Calculated properties

We ran derived from the RPA on a second structure type (on r2SCAN's orbitals) on zinc-blende MgSe in F-43m (type: rock salt) and found that its absolute RPA energy difference from the rock-salt structure is 11 meV atom⁻¹.
We ran HSE06 on GaSbSe in Pm and found that its calculated band gap E$_{g}$ is 1.0 eV.
We ran r²SCAN on ZnTiN2 in P-4m2 and found that its formation energy from the elements is -1.0 eV/atom.
We ran r2SCAN+U on NaFeGa$_{4}$O$_{8}$ in P2/m and found that its atomic volume is 11 Å3/atom.
We ran r2SCAN+DMFT at 600 K with a fixed double counting on Ti$_{7}$Mn$_{8}$Ga in Pm-3m (double counting: fixed, bands: r2scan, kelvin: 600) and found that its share of the density of states projected onto magnetic ions at the poorer gap edge in dynamical mean-field theory (0 if there is no gap or a wide band sets it) is 0.00 %.
When NiMnCr2O6 in R3 is calculated with r2SCAN+U, the maximum local magnetic moment is 2.95 μ_B, the magnetization is 0.85 T and the energetic preference for ferromagnetism over the lowest-lying alternative ordering is -32 meV per magnetic atom.
We ran r²SCAN on a (111)-oriented lithium metaaluminate surface in I-42d and found that its surface energy per unit area is 1.7 J m-2.
When the (015) surface of InSn3Sb in Imma is calculated with r2SCAN+rVV10, the surface energy per unit area is 0.6 J m-2.
When Hf4FeC3P2 in P21/m is calculated with r²SCAN, the maximum local magnetic moment is 1.84 μ_B, the magnetization is 0.00 T, the abs(P(E$_{F}$)) is 0.00 % and the energetic preference for ferromagnetism over the lowest-lying alternative ordering is -8 meV per magnetic atom.
When tantalum(IV) oxide in P2$_{1}$/c is calculated with r2SCAN+rVV10, the net spin moment is 0.0 μ_B/atom.
We ran PET-MAD, harmonic, on a structure that the potential relaxed and DFT didn't on Ag5BiSeS3 in P21 and found that its lowest Γ-point optical phonon frequency from a machine-learned potential (negative if imaginary) is 18 1/cm, its highest Γ-point phonon frequency without LO-TO splitting (machine-learning potential) is 271 1/cm, its lowest phonon frequency at cell-doubling wavevectors from a machine-learning potential (negative if imaginary) is 12 1/cm and its maximum phonon frequency (machine-learning potential) is 272 1/cm.
When FeCoNi$_{4}$ in Pmmm is calculated with r²SCAN, the formation energy from the elements is -0.1 eV/atom.
When Ti$_{3}$CrC in P4/mmm is calculated with r²SCAN, the atomic volume is 14 Å3/atom.
When Hf$_{3}$Fe$_{2}$CuSn$_{3}$ in P-62m is calculated with r²SCAN, the net spin moment is 0.0 μ_B/atom.
We ran r²SCAN on a (110)-oriented TaMn$_{2}$Fe$_{6}$ surface in I4$_{1}$/amd and found that its work function φ is 4.0 eV.
When K$_{4}$LiMn$_{3}$H$_{12}$ in Im-3m is calculated with r²SCAN, the atomic volume is 12 Å3/atom.